Computed values

When a neutral Ag-on-Al antisite (site 1 of 3) in Ba2Ag3ZnAl4 (P-4m2) (40-atom cell) is calculated with optPBE-vdW, the N(E) within ~0.4 eV of E<sub>F</sub> is 0.611 states/eV per atom.
We ran DFT-PBEsol on substitutional carbon on the nitrogen site (C<sub>N</sub>) (site 1 of 2) in HfMoN<sub>6</sub>Nb<sub>4</sub> (R3) (16.7% C) and found that its N(E) within ~0.4 eV of E<sub>F</sub> is 0.292 states/eV per atom.
When substitutional sodium on the titanium site (Na<sub>Ti</sub>) in Pd<sub>2</sub>Ti (I4/mmm) (1 in 9) is calculated with DFT-PBEsol, the N(E) within ~0.4 eV of E<sub>F</sub> is 0.667 states/eV per atom.
When Co<sub>2</sub>Ni<sub>2</sub>TiZn<sub>2</sub>Zr (P-4m2) is calculated with BEEF-vdW, the N(E) within ~0.4 eV of E<sub>F</sub> is 0.666 states/eV per atom.
When Ag<sub>5</sub>Sr (F-43m) is calculated with r2SCAN-L, the N(E) within ~0.4 eV of E<sub>F</sub> is 0.421 states/eV per atom.
We ran r2SCAN+SOC on a neutral germanium antisite on the scandium site (Ge<sub>Sc</sub>) (next to 2 As, 1 Ge and 3 Te) in As<sub>2</sub>GeSc<sub>6</sub>Te<sub>3</sub> (P-1) (36-atom cell) and found that its N(E) within ~0.4 eV of E<sub>F</sub> is 0.354 states/eV per atom.
We ran vdW-DF3-opt1 on Ge<sub>4</sub>NiPd<sub>3</sub> (Pm) and found that its N(E) within ~0.4 eV of E<sub>F</sub> is 0.309 states/eV per atom.
We ran DFT (r2SCAN) on a neutral aluminum antisite on the gold site (Al<sub>Au</sub>) (4-fold site) in AlAu<sub>4</sub>P<sub>10</sub> (R3m) (30-atom cell) and found that its N(E) within ~0.4 eV of E<sub>F</sub> is 0.127 states/eV per atom.
When Ag<sub>2</sub>PdY<sub>3</sub> (P-3m1) is calculated with hybrid DFT (HSE06), the N(E) within ~0.4 eV of E<sub>F</sub> is 0.558 states/eV per atom.
When substitutional manganese on the silver site (Mn<sub>Ag</sub>) (site 1 of 2) in Ag<sub>2</sub>GaSe<sub>4</sub>Sn (I-4) (1 in 10) is calculated with optB86b-vdW, the N(E) within ~0.4 eV of E<sub>F</sub> is 0.241 states/eV per atom, the spin polarization near the Fermi level is 13.75 %, the net μ<sub>spin</sub> per cell is 3.056 μ_B and the largest on-site spin moment is 3.918 μ_B.
When Ga5N3Se3 (Pmm2) is calculated with DFT-PBEsol, the N(E) within ~0.4 eV of E<sub>F</sub> is 0.072 states/eV per atom.
When substitutional nitrogen on the carbon site (N<sub>C</sub>) (site 2 of 2) in Al<sub>2</sub>C<sub>3</sub>Ti<sub>5</sub> MAX phase (11.1% N) is calculated with optB88-vdW, the N(E) within ~0.4 eV of E<sub>F</sub> is 0.361 states/eV per atom.